* Cu3Au-type Ni3Pt(111) surface, 6.2 Å thick film: PBEsol near-Fermi-level density of states (DOS, window half-width ≈ 0.2 eV) 1.836 states/eV per atom, DOS spin polarization near EF -72.18 %, largest on-site spin moment 0.765 μB
* HfZr(11-20) surface [P-6m2], 6.3 Å thick film: r2SCAN (remark: doubtful) near-Fermi-level density of states (DOS, window half-width ≈ 0.2 eV) 0.880 states/eV per atom
* CuNi3Sn2(001) surface [Immm], 6.4 Å thick film: PBEsol near-Fermi-level density of states (DOS, window half-width ≈ 0.2 eV) 0.895 states/eV per atom
* Cu2Sb-type MnAlGe [P4/nmm], (100) surface, 5.8 Å film: PBEsol near-Fermi-level density of states (DOS, window half-width ≈ 0.2 eV) 0.796 states/eV per atom, DOS spin polarization near EF -22.89 %, largest on-site spin moment 2.414 μB
* rock-salt TiC [Fm-3m], (001) surface, 13.0 Å film: PBE near-Fermi-level density of states (DOS, window half-width ≈ 0.2 eV) 0.135 states/eV per atom
* C54 TiGe2(100) surface [Fddd], 3.7 Å thick film: r2SCAN+D3(BJ)-ATM near-Fermi-level density of states (DOS, window half-width ≈ 0.2 eV) 0.597 states/eV per atom
* IrO2(110) surface [Pa-3], 3.4 Å thick film: vdW-DF2 near-Fermi-level density of states (DOS, window half-width ≈ 0.2 eV) 0.336 states/eV per atom
* Bi, (11-20)-oriented film, thickness ≈ 12 Å, Sn substituted for the outermost Bi: LDA near-Fermi-level density of states (DOS, window half-width ≈ 0.2 eV) 0.593 states/eV per atom